crystal  space group  case  method  remark  result
CdV2Se4  C2/m  -  PET-OMat-S (machine-learned potential)  without LO-TO splitting  top zone-centre optical mode 330 cm-1
Ge4RuP4  P1  -  hybrid DFT (HSE06)  -  a-axis length 5.064 Å; lattice constant b 5.758 Å; lattice constant c 6.320 Å; density 5.297 g/cc; avg. NN distance rNN 2.335 Å; min. P–1NN distance 2.294 Å
As2STe2  P2/m  -  r²SCAN+D3(BJ)  -  mean distance between the arsenic site and the 6 closest atoms 2.812 Å
MnB2  P6/mmm  -1.2% axial strain in the [0001] direction  MACE-MPA-0 (machine-learned potential)  -  strain energy per atom 0.724 meV atom⁻¹; stress along the uniaxial loading direction (positive for tension) -2.758 GPa
PtPdGe2  Pmn21  (001)-plane biaxial strain: +0.75%  DFT (r2SCAN)  -  volume 16 Å³/atom
Hf2ZrNbO8  P-42m  -  DFT (r2SCAN)  -  density of states within about 0.4 eV of the Fermi energy 0.405 states/eV per atom
NpCu4Al8  I4/mmm  +4.5% biaxial strain in the (001) plane  DFT (r2SCAN)  -  total magnetic moment per atom 0.3 μB/atom
In2Ga4SeS5  Cm  -  evGW@r²SCAN  -  calculated E_gap 2.5 eV